| formula | case | method | remark | vacuum level difference between the polar faces (positive minus negative) [eV] |
|---|---|---|---|---|
| free-standing ZrO2 slab (parent phase: polar orthorhombic Pca21, orientation: (111), cation layers: 5) | polar axis along c, 4 H2O adsorbed on each surface and 1 H⁺ transferred from the positive to the negative surface per 46 Å² cell | LDA on r²SCAN+rVV10 geometries | not checked against measurements; some molecules are loosely bound and turn easily; sensitive to the arrangement of H | 0.82 |
| free-standing Hf0.5Zr0.5O2 slab (parent phase: polar orthorhombic Pca21, orientation: (011), cation layers: 8) | polar axis along c, alternating Hf and Zr planes, 4 H2O adsorbed per 37 Å² surface cell on each side | r²SCAN on r²SCAN+rVV10 geometries | not checked against measurements; some molecules are loosely bound and turn easily; sensitive to the arrangement of H | -1.88 |
| free-standing HfO2 slab (parent phase: polar orthorhombic Pca21, orientation: (001), cation layers: 6) | bulk polarization along c, 1×2 supercell, OH⁻ on the positive termination and H⁺ on the negative one, each at a coverage of 3 per 52 Å² cell | LDA on r²SCAN+rVV10 geometries | not checked against measurements; sensitive to the arrangement of H | 0.69 |